Computed values

- tetragonal Cd₄P₂Se [P4₂/nmc]: r²SCAN ρ_calc 5.55 g cm⁻³, decomposition energy ΔEd (compound minus competing phases) 26 meV atom⁻¹, energy of cohesion 2.24 eV per atom